{"formula": "orthorhombic Ba₃O₁₂Sn₄Sr", "sg": "Pmmm, no. 47", "xc": "r2SCANh", "total magnetic moment per atom [Bohr magnetons per atom]": 0.00}
{"formula": "Ca2Ge3O8", "sg": "C2/m", "xc": "HSEsol", "total magnetic moment per atom [Bohr magnetons per atom]": 0.00}
{"formula": "La4CuGaP2F2", "sg": "P63/mmc", "xc": "r2SCAN", "total magnetic moment per atom [Bohr magnetons per atom]": 0.00}
{"formula": "rhombohedral K₇S₁₈Sc₁₅", "sg": "R3̄, no. 148", "xc": "r2SCAN+rVV10", "total magnetic moment per atom [Bohr magnetons per atom]": 0.00}